First-principles data

[PBE] InGa4AlSb6 (P3m1), neutral Sb-on-Ga antisite (Sb_{Ga}) (site 4 of 4), 36-atom supercell: mean radial displacement of the defect's first coordination shell (positive outward) = 0.250 Å, greatest distance moved by any host atom = 0.257 Å